First-principles data

| formula | symmetry | functional | remark | highest optical phonon frequency at Γ [1/cm] |
|---|---|---|---|---|
| Cs2IrF6 | Fm-3m | SevenNet-0 (machine-learned potential) | without LO-TO splitting | 552 |
| MoTiGaC | P-3m1 | DFT (PBEsol) | without LO-TO splitting | 661 |
| HfPtS2Se2 | Cm | rVV10 | without LO-TO splitting | 341 |
| Ba2Ir2Al7Tl | P2/m | DFT (PBEsol) | without LO-TO splitting | 465 |
| Pb2H2Cl4 | P21/c | rVV10 | without LO-TO splitting | 2118 |
| Mg2SiSe4 | Fd-3m | PET-OMat-S (machine-learned potential) | without LO-TO splitting | 374 |
| C3H12GaN | R3m | r²SCAN+D3(BJ) | without LO-TO splitting | 3135 |
| TiIrCo4 | F-43m | PET-OMat-S (machine-learned potential) | without LO-TO splitting | 378 |
| TiMnSe4 | C2/m | rVV10 | without LO-TO splitting | 273 |
| Rb2Sc2Bi2S | I4/mmm | rVV10 | without LO-TO splitting | 375 |
| Sc5RhCu4 | P4/mmm | PET-OMAD-S (machine-learned potential) | without LO-TO splitting | 259 |
| Ti2WB2 | P4/mbm | hybrid DFT (HSE06) | without LO-TO splitting | 671 |
| TlBiCl6 | R-3m | PET-OMat-S (machine-learned potential) | without LO-TO splitting | 277 |
| Mg3Cd2ZnSe6 | P3m1 | DFT (PBEsol) | without LO-TO splitting | 314 |
| HfW3C2N2 | C2/m | PET-OMat-S (machine-learned potential) | without LO-TO splitting | 698 |
| Co3P2O8 | Cmce | PET-OMat-S (machine-learned potential) | without LO-TO splitting | 1025 |
| Fe2Ni9Sn | P4/mmm | rVV10 | without LO-TO splitting | 272 |
| Ti2ScN | R-3m | hybrid DFT (HSE06) | without LO-TO splitting | 554 |
| Rh4Ni2Pd3 | Immm | MACE-MPA-0 (machine-learned potential) | without LO-TO splitting | 195 |
| CoPtAgCu | Pmm2 | hybrid DFT (HSE06) | without LO-TO splitting | 213 |
| Sr2BiNbO6 | C2/m | SevenNet-0 (machine-learned potential) | without LO-TO splitting | 707 |
| Mg3Cu4Ga | I4/mmm | PET-OMat-S (machine-learned potential) | without LO-TO splitting | 289 |
| Mg3P2O8 | Cmce | PET-OMat-S (machine-learned potential) | without LO-TO splitting | 1052 |
| PtGeO | Pca21 | DFT (PBEsol) | without LO-TO splitting | 550 |